Calculated properties

α-cristobalite SiO₂(101) surface with 4.9 single silanol groups/nm², reaction O-SiH2(NEt2)* + N2H4 → O-SiH2(NHNH2)* + HNEt2 (co-reactant's ligand exchange; following O-H* + SiH2(NEt2)2 → O-SiH2(NEt2)* + HNEt2; the grafted Si is bonded to one O of the surface), 1.63 nm² cell / HSE06-D3(BJ)//r2SCAN+rVV10 (remark: r2SCAN+rVV10 missed its lab check on barriers; a higher saddle may lie on the way) / activation energy from the adsorbed state: 0.83 eV / energy of the activated complex with the isolated reactants taken as zero: -0.05 eV / overall energy barrier including desorption (largest rise from any state to a subsequent one): 0.99 eV